DFT results

compound & symmetry & method & cell volume per atom [Å³ per atom] \\
\hline
Al3 Ga2 O8 & C2/m & r2SCAN & 9.7 \\